DFT results

* VMnCo4Ga2 in R-3m, point defect Co_V[0], 32-site supercell, all Δμ = 0 relative to the elemental phases: PET-OMat-S (machine-learned potential) ΔEf 1.01 eV
* K2LiGaAs2 in Cmce, (110)-oriented surface, 4.8-Å-thick slab: HSE06 valence band maximum below the vacuum level 3.37 eV